Computed values

## HfGeSi4N8 (I-4)
PBEsol results
calculated Eg^dir: 2.508 eV

## ordered Cd0.75Zn0.25Te0.5Se0.5 (Cmm2)
GLLB-SC results
calculated Eg^dir: 1.377 eV